DFT results

Formula & Space group & Method & Remark & Highest-frequency Γ mode without LO–TO splitting [cm^-1] \\
\hline
trigonal CoAs$_{2}$O$_{6}$ & P-31m, trigonal & PBEsol+U & without LO-TO splitting & 710 \\
tetragonal LaPd$_{2}$Ge$_{2}$ & I4/mmm, tetragonal & r2SCAN & without LO-TO splitting & 218 \\
tetragonal Hf$_{2}$TiPd$_{4}$Sb$_{4}$ & I-42m, tetragonal & r2SCAN & without LO-TO splitting & 232 \\
tetragonal Cr$_{5}$Ge$_{3}$ & I4/mcm, tetragonal & r2SCAN & without LO-TO splitting & 273 \\
tetragonal GdMoO$_{4}$ & I4$_{1}$/amd, tetragonal & r²SCAN+U & has imaginary modes; without LO-TO splitting & 888 \\
hexagonal BaNb$_{4}$O$_{11}$ & P6$_{3}$22, hexagonal & r2SCAN & without LO-TO splitting & 870 \\
MgTe2O5 & Pbcn & r2SCAN & without LO-TO splitting & 816 \\
orthorhombic Zr$_{3}$Cu$_{4}$Si$_{4}$ & Immm, orthorhombic & r2SCAN & without LO-TO splitting & 394 \\